First-principles data

Compound & Case & Theory & Remark & Energy of reaction for ligand uptake [eV] \\
\hline
(100) surface of β-ZrF$_{4}$ with one ZrF$_{4}$ unit added & reaction Zr(OCH3)2* + F* + CH3OH(g) → Zr(OCH3)3* + HF(g) at the added Zr atom (originally bonded to 6 F), lateral cell area of 1.54 nm² & rev-vdW-DF2//r²SCAN+rVV10 & not checked against measurements & -0.02 \\
CrF$_{3}$(01$\bar{1}$2), fivefold site & reaction CrCl* + F* + HCl(g) → CrCl2* + HF(g) at a top Cr atom (originally bonded to 5 F), lateral cell area of 1.27 nm² & HSE06-D3(BJ)//r²SCAN+rVV10 & not checked against measurements; a state may be metastable & 0.28 \\
ScF$_{3}$(100), fivefold site & reaction Sc(SCH3)2* + F* + CH3SH(g) → Sc(SCH3)3* + HF(g) at a top Sc atom (originally bonded to 5 F), lateral cell area of 1.62 nm² & rev-vdW-DF2//r²SCAN+rVV10 & not checked against measurements; a state may be metastable; includes a rearrangement of the surface & 1.03 \\
NiCl$_{2}$(10$\bar{1}$4) with one added NiCl$_{2}$ unit & reaction Ni* + en(g) → Ni(en)* (en = ethylenediamine) at the added Ni atom (originally bonded to 4 Cl), lateral cell area of 1.44 nm² & rev-vdW-DF2//r²SCAN+rVV10 & not checked against measurements & -2.67 \\
F-covered bixbyite In$_{2}$O$_{3}$(111) with 3.4 F atoms per nm² & reaction In(tfac)2* + F* + Htfac(g) → In(tfac)3* + HF(g) (tfac = trifluoroacetylacetonate) at a top In atom (originally bonded to 3 O and 3 F), lateral cell area of 1.78 nm² & r²SCAN+rVV10 & not checked against measurements; a state may be metastable & 1.58 \\
(100) surface of β-ZrF$_{4}$ with one ZrF$_{4}$ unit added & reaction Zr(CF3COO)2* + F* + CF3COOH(g) → Zr(CF3COO)3* + HF(g) at the added Zr atom (originally bonded to 6 F), lateral cell area of 1.54 nm² & r²SCAN+rVV10 & not checked against measurements & -0.03 \\
α-PdCl$_{2}$(110) surface & reaction PdI* + Cl* + HI(g) → PdI2* + HCl(g) at a top Pd atom (originally bonded to 4 Cl), lateral cell area of 1.55 nm² & r²SCAN+rVV10 & not checked against measurements & -0.68 \\
pristine rutile SnO$_{2}$(110) & reaction Sn(acnac)2* + Hacnac(g) → Sn(acnac)3* + H* (on O) (acnac = 4-iminopent-2-en-2-olate) at a top Sn atom (originally bonded to 5 O), lateral cell area of 1.29 nm² & rev-vdW-DF2//r²SCAN+rVV10 & not checked against measurements; a state may be metastable; crowded by its periodic images; sensitive to the slab's thickness & -1.09 \\
(110) ZnF$_{2}$ surface & reaction Zn(OH)* + F* + H2O(g) → Zn(OH)2* + HF(g) at a top Zn atom (originally bonded to 5 F), lateral cell area of 1.65 nm² & r²SCAN+rVV10 & not checked against measurements & 0.14 \\
α-AlF$_{3}$(11$\bar{2}$0) surface & reaction AlBr* + F* + SiBr4(g) → AlBr2* + SiFBr3(g) at a top Al atom (originally bonded to 5 F), lateral cell area of 1.39 nm² & ωB97M-V//r²SCAN+rVV10 & not checked against measurements; a state may be metastable & 0.23 \\
amorphous HfOF$_{2}$ & reaction Hf* + CO(g) → Hf(CO)* at a top Hf atom (originally bonded to 6 F), lateral cell area of 1.39 nm² & RPBE//r²SCAN+rVV10 & not checked against measurements; a state may be metastable; one site of one small amorphous model & 0.68 \\
GaF3(01-12) at its fivefold site & reaction Ga(Me2amd)2* + F* + H(Me2amd)(g) → Ga(Me2amd)3* + HF(g) (Me2amd = N,N'-dimethylacetamidinate) at a top Ga atom (originally bonded to 5 F), 2.01 nm² cell & HSE06-D3(BJ)//r²SCAN+rVV10 & not checked against measurements; a state may be metastable & 0.97 \\
F-terminated m-ZrO$_{2}$($\bar{1}$11) (18.0 F nm⁻²) & reaction Zr(CF3COO)* + F* + CF3COOH(g) → Zr(CF3COO)2* + HF(g) at a top Zr atom (originally bonded to 6 F; already out on the surface, 6.4 Å from its lattice site), 1.33 nm² supercell with the surface rebuilt & HSE06-D3(BJ)//r²SCAN+rVV10 & not checked against measurements; a state may be metastable; the surface has many rebuilt forms, and lower ones may exist; the surface is metastable, as it has a lower form & -0.36 \\
bare CaO(100) & reaction CaCl2* + NH3(g) → CaCl2(NH3)* at a top Ca atom (originally bonded to 5 O), 1.37 nm² cell & rev-vdW-DF2//r²SCAN+rVV10 & not checked against measurements; a state may be metastable & -0.14 \\
(111) CaF$_{2}$ surface & reaction Ca(OCH3)* + F* + Si(CH3)3(OCH3)(g) → Ca(OCH3)2* + SiF(CH3)3(g) at a top Ca atom (originally bonded to 7 F), lateral cell area of 1.52 nm² & ωB97M-V//r²SCAN+rVV10 & not checked against measurements & 0.27 \\
(10$\bar{1}$4) MgCl$_{2}$ surface & reaction Mg* + Cl* + CH3COOH(g) → Mg(CH3COO)* + HCl(g) at a top Mg atom (originally bonded to 5 Cl), lateral cell area of 1.56 nm² & r²SCAN+rVV10 & not checked against measurements & -0.26 \\
SrF2(111) & reaction Sr* + PMe3(g) → Sr(PMe3)* at a top Sr atom (originally bonded to 7 F), 1.29 nm² cell & RPBE//r²SCAN+rVV10 & not checked against measurements & -0.03 \\
YF3(010) & reaction Y* + CO(g) → Y(CO)* at a top Y atom (originally bonded to 8 F), 1.66 nm² cell & HSE06-D3(BJ)//r²SCAN+rVV10 & not checked against measurements & -0.41 \\
(0001) LaF$_{3}$ surface & reaction La(OH)2* + F* + H2O(g) → La(OH)3* + HF(g) at a top La atom (originally bonded to 9 F), lateral cell area of 1.33 nm² & RPBE//r²SCAN+rVV10 & not checked against measurements & 0.79 \\
GaN(0001), with three F for every four top Ga atoms & reaction Ga(NMe2)* + F* + Ga(NMe2)3(g) → Ga(NMe2)2* + GaF(NMe2)2(g) at a top Ga atom (originally bonded to 3 N and 3 F), 1.40 nm² cell & rev-vdW-DF2//r²SCAN+rVV10 & not checked against measurements; a state may be metastable; the polar slab has an unscreened field & -0.34 \\
FeF$_{3}$(01$\bar{1}$2), fivefold site & reaction Fe(acac)* + F* + Sn(acac)2(g) → Fe(acac)2* + SnF(acac)(g) at a top Fe atom (originally bonded to 5 F), lateral cell area of 1.33 nm² & rev-vdW-DF2//r²SCAN+rVV10 & not checked against measurements; a state may be metastable; crowded by its periodic images & 0.27 \\
(001) SnF$_{4}$ surface & reaction Sn* + F* + Htfac(g) → Sn(tfac)* + HF(g) (tfac = trifluoroacetylacetonate) at a top Sn atom (originally bonded to 6 F), lateral cell area of 1.65 nm² & rev-vdW-DF2//r²SCAN+rVV10 & not checked against measurements & -0.19 \\
a-SiO$_{2}$ with 1.4 free OH/nm² & reaction Si(CH3COO)* + CH3COOH(g) → Si(CH3COO)2* + H* (on O) at a top Si atom (originally bonded to 4 O), lateral cell area of 1.45 nm² & HSE06-D3(BJ)//r²SCAN+rVV10 & not checked against measurements; a state may be metastable; another Si also takes a fifth neighbour, which the equation doesn't show; one patch of a glass that a learned potential made; the site is in a strained three-membered ring; the surface is metastable, as it has a lower form & -0.60 \\
Fe(110) (one adatom) & reaction Fe(hfac)* + Hhfac(g) → Fe(hfac)2* + 0.5 H2(g) at the added Fe atom (originally bonded to 4 Fe), lateral cell area of 1.44 nm² & rev-vdW-DF2//r²SCAN+rVV10 & not checked against measurements; crowded by its periodic images & -3.05 \\
CoF2(110) & reaction Co(CH3)* + F* + CH4(g) → Co(CH3)2* + HF(g) at a top Co atom (originally bonded to 5 F), 1.25 nm² cell & HSE06-D3(BJ)//r²SCAN+rVV10 & not checked against measurements & 2.64 \\
CdF2(111) & reaction Cd* + F* + HBr(g) → CdBr* + HF(g) at a top Cd atom (originally bonded to 7 F), 1.50 nm² cell & rev-vdW-DF2//r²SCAN+rVV10 & not checked against measurements & -0.98 \\
(01$\bar{1}$2) InF$_{3}$ surface & reaction In(OH)* + F* + H2O(g) → In(OH)2* + HF(g) at a top In atom (originally bonded to 6 F), lateral cell area of 1.17 nm² & HSE06-D3(BJ)//r²SCAN+rVV10 & not checked against measurements & 0.13 \\
(10$\bar{1}$4) CoCl$_{2}$ surface & reaction Co* + Cl* + Hdmae(g) → Co(dmae)* + HCl(g) (dmae = 2-dimethylaminoethoxide) at a top Co atom (originally bonded to 5 Cl), lateral cell area of 1.49 nm² & rev-vdW-DF2//r²SCAN+rVV10 & not checked against measurements & -0.45 \\
adsorbate-free Y$_{2}$O$_{3}$(111) (bixbyite) & reaction YCl3* + PEt3(g) → YCl3(PEt3)* at a top Y atom (originally bonded to 5 O), lateral cell area of 1.94 nm² & r²SCAN+rVV10 & not checked against measurements; a state may be metastable & -0.49 \\
(111)-oriented β-PbF$_{2}$ surface & reaction Pb(PMe3)* + PMe3(g) → Pb(PMe3)2* at a top Pb atom (originally bonded to 7 F), lateral cell area of 1.35 nm² & r²SCAN+rVV10 & not checked against measurements; a state may be metastable; crowded by its periodic images & 0.74 \\
fluorinated (0001)-oriented alpha-phase Al$_{2}$O$_{3}$, fluorine areal density 10.2×10¹⁴ cm⁻² & reaction Al* + F* + CH3OH(g) → Al(OCH3)* + HF(g) at a top Al atom (originally bonded to 3 F and 3 O), 1.37 nm² supercell with the surface rebuilt & r²SCAN+rVV10 & not checked against measurements; the surface has many rebuilt forms, and lower ones may exist & -0.50 \\
(110) NiF$_{2}$ surface & reaction Ni* + F* + CH3OH(g) → Ni(OCH3)* + HF(g) at a top Ni atom (originally bonded to 5 F), lateral cell area of 1.20 nm² & HSE06-D3(BJ)//r²SCAN+rVV10 & not checked against measurements & 0.02 \\